| crystal | system | theory | remark | result |
|---|---|---|---|---|
| Mo(110) surface carrying 14.3 adsorbed hydrogen atoms per nm², with no termination before adsorption | reaction H(g) → H(surface), lateral cell area of 0.84 nm² | r²SCAN+rVV10 | this method missed its lab check | mean reaction energy between zero coverage and this coverage -3.15 eV |
| (2×2)-O_hcp/Ru(0001) at θ_O = 0.25 | N atom (bonded to 2 H and C, and to Ru of the surface; donating 2 H bonds to O) of intact adsorbed tBuNH2, adsorbate coverage of 0.99 per nm² | PBEsol ΔSCF on r²SCAN+rVV10 geometries | not checked against measurements | core-level N 1s binding-energy shift (relative to N bonded to 2 H and C in gaseous tBuNH2, after adding the adsorbate-free surface's work function) -0.03 eV |